Calculated properties

Rb3YU2Te6 in C2/m; r2SCAN+rVV10; U local moment: 2.83 μ_B
Fe1 Pd14 Pt1 in Amm2; r²SCAN; Fe local moment: 3.61 μ_B; Pt local moment: 0.51 μ_B
Cr1 P1 Rh1 in Pnma; r²SCAN; P local moment: 0.00 μ_B
Cl3 Cs1 Sc1 in P63/mmc; r2SCAN+rVV10; Sc local moment: 0.12 μ_B